## monoclinic Cd3GaIn2S3Sb3 in Cm
GGA-PBEsol results
formation enthalpy: -0.32 eV atom⁻¹

## orthorhombic CdGa6W3Zn2 in Fmmm
r²SCAN results
formation enthalpy: 0.15 eV atom⁻¹

## tetragonal ordered Sc0.5In0.25Al0.25N in P4mm
HSE results
formation enthalpy: -1.22 eV atom⁻¹

## monoclinic Al6As4BSb3 in C2/m
HSE results
formation enthalpy: 0.12 eV atom⁻¹

## rhombohedral As2BaHf in R-3m
r²SCAN results
formation enthalpy: -1.28 eV atom⁻¹

## rhombohedral Mo3NbW in R3m
MACE-MPA-0 (machine-learned potential) results
formation enthalpy: -0.08 eV atom⁻¹

## hexagonal GaHf4O2Zn in P-6m2
GGA-PBEsol results
formation enthalpy: -1.29 eV atom⁻¹

## triclinic HfPtSSe5Sn in P1
r²SCAN+rVV10 results
formation enthalpy: -0.78 eV atom⁻¹

## tetragonal Ir2PtTi3 in P4/mmm
HSE results
formation enthalpy: -1.00 eV atom⁻¹

## ZrAu in P4/nmm
MS2 results
formation enthalpy: -0.60 eV atom⁻¹

## tetragonal Al4SrY in I-4m2
MS-B86bl results
formation enthalpy: -0.28 eV atom⁻¹

## monoclinic ZnZr2 in C2/m
r²SCAN results
formation enthalpy: -0.20 eV atom⁻¹

## cubic AsCuZn2 in Fm-3m
vdW-DF results
remark: doubtful: it includes the strain energy of another functional's geometry
formation enthalpy: 0.22 eV atom⁻¹

## CsK3H4 in I4/mmm
DFT-LDA results
formation enthalpy: -0.28 eV atom⁻¹

## orthorhombic IrNbZr2 in Ama2
DFT-LDA results
formation enthalpy: -0.45 eV atom⁻¹

## orthorhombic NaPSSe2 in Immm
HSE results
formation enthalpy: -0.49 eV atom⁻¹

## trigonal BaIrO6Sn in P312
rev-vdW-DF2 results
remark: not the ground state
formation enthalpy: -1.68 eV atom⁻¹

## Sn2SiGe3 in P3m1
PBEsol+SOC results
remark: doubtful: it includes the strain energy of another functional's geometry
formation enthalpy: 0.09 eV atom⁻¹

## Cd4SnS5 in I4/mmm
r²SCAN+SOC results
formation enthalpy: -0.66 eV atom⁻¹

## tetragonal Br2Cl2Cs2Zn in I4/mmm
r²SCAN-L results
formation enthalpy: -1.75 eV atom⁻¹

## tetragonal AgGaHg2Se4 in I-42m
r²SCAN+D3(BJ) results
formation enthalpy: -0.38 eV atom⁻¹

## tetragonal AlCuS4Zn2 in I-42m
PET-OMAD-S (machine-learned potential) results
formation enthalpy: -0.83 eV atom⁻¹

## Ca3MgSe4 in Imm2
GGA-PBEsol results
formation enthalpy: -1.70 eV atom⁻¹

## rhombohedral CdGe2O6Sn in R3
RPA@r²SCAN results
formation enthalpy: -1.59 eV atom⁻¹

## monoclinic Ag2LuSe6Sr2Y in Cm
AM05 results
remark: doubtful: it includes the strain energy of another functional's geometry
formation enthalpy: -1.55 eV atom⁻¹

## triclinic GaSSbSe3 in P1
PET-OMAD-S (machine-learned potential) results
formation enthalpy: -0.22 eV atom⁻¹

## tetragonal MoNbTiZn in P4mm
r²SCAN+rVV10 results
formation enthalpy: -0.16 eV atom⁻¹

## monoclinic CaO6Pb2W in C2/m
DFT-LDA results
remark: doubtful: it includes the strain energy of another functional's geometry
formation enthalpy: -2.29 eV atom⁻¹

## HfCuIn in P63mc
r²SCAN+SOC results
formation enthalpy: -0.22 eV atom⁻¹

## Sc2GeTe in P63/mmc
r²SCAN results
formation enthalpy: -1.22 eV atom⁻¹

## Ag2ZnTiS2Te2 in Fmm2
r²SCAN+SOC results
remark: doubtful: it includes the strain energy of another functional's geometry
formation enthalpy: -0.58 eV atom⁻¹

## hexagonal IrNi2 in P-6m2
GGA-PBEsol results
formation enthalpy: 0.10 eV atom⁻¹